## exchange reaction HF + [MoO(OH)4]⁻ ⇌ H2O + [MoOF(OH)3]⁻ in aq. solution
ωB97M-V/SMD//B3LYP-D4 with no outer waters results
remark: not checked against measurements, and ωB97M-V/SMD's mean absolute error on binding constants is 8.1 log units
logarithm of the equilibrium constant (log_10 K) at 25 °C: 8.4
standard Gibbs free energy change for the reaction at 25 °C: -47.9 kJ mol⁻¹

## exchange reaction H4SiO4 + [Sb(OH)4]⁻ ⇌ H2O + [Sb(H2SiO4)(OH)2(H2O)]⁻ in aq. solution, ligand, in any protonation state: silicate
PBE0-D3(BJ)/SMD//B3LYP-D4 with 12 explicit outer waters results
remark: not checked against measurements, and ωB97M-V/SMD's mean absolute error on binding constants is 1.8 log units
logarithm of the equilibrium constant (log_10 K) at 25 °C: 4.3

## aqueous equilibrium [MoO3(OH)]⁻ + C3H4O4 ⇌ [MoO2(C3H2O4)(OH)(H2O)]⁻, ligand, in any protonation state: malonate
r²SCAN-D4/SMD//B3LYP-D4 with no outer waters results
remark: not checked against measurements, and ωB97M-V/SMD's mean absolute error on binding constants is 8.1 log units
logarithm of the equilibrium constant (log_10 K) at 25 °C: 1.8

## aqueous equilibrium [TiCl(OH)(H2O)4]²⁺ + Cl⁻ + H⁺ ⇌ [TiCl2(H2O)4]²⁺ + H2O
r²SCAN-D4/SMD//B3LYP-D4 with no outer waters and a literature proton hydration energy results
remark: not checked against measurements, and ωB97M-V/SMD's mean absolute error on binding constants is 8.1 log units
logarithm of the equilibrium constant (log_10 K) at 25 °C: -3.5

## aqueous equilibrium [Sb(OH)3] + HSO4⁻ + H⁺ ⇌ [Sb(SO4)(OH)(H2O)2], ligand, in any protonation state: sulfate
DLPNO-CCSD(T)/CBS//B3LYP-D4 plus ωB97M-V/SMD solvation with no outer waters and a literature proton hydration energy results
remark: not checked against measurements, and ωB97M-V/SMD's mean absolute error on binding constants is 8.1 log units
logarithm of the equilibrium constant (log_10 K) at 25 °C: -4.7

## [GeF(OH)5]2- + HF = [GeF2(OH)4]2- + H2O (aqueous)
ωB97M-V/SMD//B3LYP-D4 with 12 explicit outer waters plus a DLPNO-CCSD(T) correction found without them results
remark: not checked against measurements, and ωB97M-V/SMD's mean absolute error on binding constants is 1.8 log units
logarithm of the equilibrium constant (log_10 K) at 25 °C: 5.6

## the aqueous equilibrium [Ge(C3H3O4)(OH)3] + C3H4O4 ⇌ [Ge(C3H2O4)2(H2O)2] + H2O, ligand, in any protonation state: malonate
ωB97M-V/SMD//B3LYP-D4 with no outer waters results
remark: not checked against measurements, and ωB97M-V/SMD's mean absolute error on binding constants is 8.1 log units
logarithm of the equilibrium constant (log_10 K) at 25 °C: -2.7
standard Gibbs free energy change for the reaction at 25 °C: 15.7 kJ mol⁻¹

## uptake of one C2H4O2 molecule by [Ti(OH)4(H2O)2](aq) to produce [Ti(C2H3O2)(OH)3(H2O)](aq) with loss of 2 H2O, ligand, in any protonation state: acetate
PBE0-D3(BJ)/SMD//B3LYP-D4 with 12 explicit outer waters results
remark: not checked against measurements, and ωB97M-V/SMD's mean absolute error on binding constants is 1.8 log units
logarithm of the equilibrium constant (log_10 K) at 25 °C: 6.3